Calculated properties

Cu (Fm-3m), ordered alloy with Te on 1 of 16 Cu sites, neutral Cu15Te cell of symmetry Im-3m, in tension along [110], other stresses relaxed by DFT (r2SCAN) → true tensile stress at 10% strain 3.40 GPa